Calculated properties

rubidium platinum oxide (Rb₃Pt₂O₆) (space group R-3) by r²SCAN → electrons per atom (filled shells, Rb 4p) 6.0, band centre from the Fermi level (filled shells, Rb 4p) -10.44 eV, electrons per atom (filled shells, Pt 5d) 7.5, band centre from the Fermi level (filled shells, Pt 5d) -4.09 eV, electrons per atom (filled shells, O 2p) 4.9, band centre from the Fermi level (filled shells, O 2p) -3.20 eV